Calculations on RbLiCN2 (No. 13) with DFT (r2SCAN) yield a shortest C–N bond length of 1.23 Å, a shortest Li–N bond length of 2.10 Å and a shortest Rb–N bond length of 2.97 Å. Calculations on MoPd3 (No. 166) with DFT (r2SCAN) yield a ρλ along the worst axis of 12.4 ×10⁻¹⁶ Ω m². With DFT (r2SCAN), we obtain for BaLa4Ag5 (P4/mmm) a number of 5p electrons per barium atom in filled states of 6.0, a centroid of the occupied Ba 5p PDOS (EF = 0) of -14.30 eV, a number of 5d electrons per lanthanum atom in filled states of 2.3, a centroid of the occupied La 5d PDOS (EF = 0) of -1.72 eV, a number of 4f electrons per lanthanum atom in filled states of 0.1 and a centroid of the occupied La 4f PDOS (EF = 0) of -1.53 eV. Calculations on Mn11Pd21 (No. 123) with DFT (r2SCAN) yield a volume magnetization μ0M of 0.52 T and a P(EF) of -16 %. Calculations on Cs2RbSiF7 (No. 65) with DFT (r2SCAN) yield a hole effective mass along the a axis of 0.86 m_e and a hole effective mass along the c axis of 37 m_e. Calculations on TbAgTe2 (No. 113) with r²SCAN+rVV10 yield a mean Bader charge on silver atoms of 0.12 e, a mean Bader charge on terbium atoms of 1.76 e and a mean Bader charge on tellurium atoms of -0.94 e. Calculations on Cs3KW2S8 (No. 164) with r²SCAN+rVV10 yield a me* (DOS) of 3.6 m_e, an effective density of states at the conduction band edge at 300 K of 1.7e+20 cm⁻³, an energy separation to the next conduction band of 0.12 eV, a hole effective mass of 2.7 m_e, a mdh* of 10 m_e and a 300 K effective density of valence-band states NV of 8.3e+20 cm⁻³. With DFT (r2SCAN), we obtain for NdNi2Sb2 (No. 129) a mean Bader charge on neodymium atoms of 1.57 e, a mean Bader charge on nickel atoms of -0.43 e and a mean Bader charge on antimony atoms of -0.35 e.